DFT results

Within LDA, MgOBr [C2/m] is found to have a wavenumber of the lowest-lying optical phonon at the Brillouin zone centre (negative if imaginary) of -207.8 cm^-1.
Within r2SCAN, gallium tantalum oxide (GaTaO$_{4}$) [Cmmm] (uniaxially strained by +3% along [100]) is found to have a wavenumber of the lowest-lying optical phonon at the Brillouin zone centre (negative if imaginary) of 109.9 cm^-1, a lattice thermal conductivity at room temperature, averaged over x, y and z of 15.88 W m⁻¹ K⁻¹ and an average κ$_{L}$ at room temperature (isotopically pure) of 15.92 W m⁻¹ K⁻¹.
Within PET-MAD-S 1.6 (machine-learned potential), TiTa2Ru [Immm] is found to have a wavenumber of the lowest-lying optical phonon at the Brillouin zone centre (negative if imaginary) of 139.8 cm^-1.
Within r2SCAN, Zn$_{4}$MgS$_{2}$Se$_{3}$ [R3m] is found to have a wavenumber of the lowest-lying optical phonon at the Brillouin zone centre (negative if imaginary) of 37.38 cm^-1.
Within PBEsol, Mg6SeTe5 [R3] is found to have a wavenumber of the lowest-lying optical phonon at the Brillouin zone centre (negative if imaginary) of 38.38 cm^-1.
intermetallic Pt$_{3}$Rh [Pm$\bar{3}$m] (4 GPa) was studied in PBEsol, where its wavenumber of the lowest-lying optical phonon at the Brillouin zone centre (negative if imaginary) equals 136.5 cm^-1.
intermetallic Ta$_{6}$AgAu$_{3}$ [Amm2] was studied in PBEsol, where its wavenumber of the lowest-lying optical phonon at the Brillouin zone centre (negative if imaginary) equals 52.96 cm^-1.
Within GFN1-xTB (tight binding), CuPt-ordered InAlP2 [R3m] (-2% biaxial strain in the (0001) plane) is found to have a wavenumber of the lowest-lying optical phonon at the Brillouin zone centre (negative if imaginary) of 48.15 cm^-1.
Hg2STe [I-42d] (on the lattice of Cd2STe) was studied in PBEsol, where its wavenumber of the lowest-lying optical phonon at the Brillouin zone centre (negative if imaginary) equals 18.18 cm^-1.
Within r2SCAN, Al$_{4}$SrBaS$_{4}$Se$_{4}$ [C222] is found to have a wavenumber of the lowest-lying optical phonon at the Brillouin zone centre (negative if imaginary) of 39.87 cm^-1, a mean high-frequency relative permittivity of 4.441 and a polarization-averaged long-wavelength refractive index of 2.107.
barium magnesium cadmium germanide (Ba$_{2}$MgCd$_{3}$Ge$_{4}$) [C222] ((001) plane strained biaxially by +0.5%) was studied in r2SCAN, where its wavenumber of the lowest-lying optical phonon at the Brillouin zone centre (negative if imaginary) equals 40.49 cm^-1.
Ca$_{2}$Sr$_{2}$Rb$_{3}$CsAs$_{4}$ [Fmm2] (0.5 GPa) was studied in PBEsol, where its wavenumber of the lowest-lying optical phonon at the Brillouin zone centre (negative if imaginary) equals 30.91 cm^-1.
Within PBEsol, lithium scandium oxide (LiScO$_{2}$) [I$\bar{4}$2d] is found to have a wavenumber of the lowest-lying optical phonon at the Brillouin zone centre (negative if imaginary) of 206.1 cm^-1, a mean high-frequency relative permittivity of 3.600, a polarization-averaged long-wavelength refractive index of 1.897 and a birefringence n$_{∥}$ − n$_{⊥}$ relative to the optic axis of 0.091.
silver copper antimonide (AgCuSb) [F$\bar{4}$3m] ((001) plane strained biaxially by -1.5%) was studied in PET-OMAD-S (machine-learned potential), where its wavenumber of the lowest-lying optical phonon at the Brillouin zone centre (negative if imaginary) equals 104.2 cm^-1.
Within HSE06, intermetallic Fe$_{5}$In [P$\bar{3}$m1] is found to have a wavenumber of the lowest-lying optical phonon at the Brillouin zone centre (negative if imaginary) of 118.3 cm^-1.
Within PET-MAD-S 1.6 (machine-learned potential), Mg$_{2}$Ge$_{3}$S$_{3}$Se$_{2}$ [R$\bar{3}$m] is found to have a wavenumber of the lowest-lying optical phonon at the Brillouin zone centre (negative if imaginary) of -53.42 cm^-1.
Within r2SCAN, yttrium platinum germanide (YPt$_{2}$Ge$_{2}$) [I4/mmm] is found to have a wavenumber of the lowest-lying optical phonon at the Brillouin zone centre (negative if imaginary) of -46.54 cm^-1.
intermetallic Zr$_{5}$Mo$_{2}$ [I4/mmm] was studied in r2SCAN, where its wavenumber of the lowest-lying optical phonon at the Brillouin zone centre (negative if imaginary) equals 13.63 cm^-1.
intermetallic InAu$_{2}$Bi [Pm] was studied in PBEsol, where its wavenumber of the lowest-lying optical phonon at the Brillouin zone centre (negative if imaginary) equals 26.98 cm^-1.
titanium tin platinum sulfide (Ti$_{2}$Sn$_{2}$PtS$_{10}$) [P$\bar{3}$m1] was studied in rVV10, where its wavenumber of the lowest-lying optical phonon at the Brillouin zone centre (negative if imaginary) equals 14.39 cm^-1.
intermetallic MnIr$_{7}$ [Fm$\bar{3}$m] was studied in HSE06 (remark: not the ground state; doubtful), where its wavenumber of the lowest-lying optical phonon at the Brillouin zone centre (negative if imaginary) equals 103.0 cm^-1.
hafnium zirconium titanium nitride (HfZrTiN$_{3}$) [P$\bar{3}$m1] was studied in PET-OMAD-S (machine-learned potential), where its wavenumber of the lowest-lying optical phonon at the Brillouin zone centre (negative if imaginary) equals 74.33 cm^-1.
Within PBEsol, intermetallic TaFe$_{2}$Ga [Fm$\bar{3}$m] is found to have a wavenumber of the lowest-lying optical phonon at the Brillouin zone centre (negative if imaginary) of 194.3 cm^-1.
intermetallic Rh$_{2}$CuAl [P4/mmm] was studied in PBEsol, where its wavenumber of the lowest-lying optical phonon at the Brillouin zone centre (negative if imaginary) equals 96.02 cm^-1, its phonon-limited basal-plane resistivity at room temperature equals 15.30 uOhm cm, its c-axis electron-phonon resistivity at room temperature equals 13.03 uOhm cm, its electron-phonon interaction constant lambda equals 0.283 and its electronic MFP λ$_{e}$ (T = 300 K) equals 6.761 nm.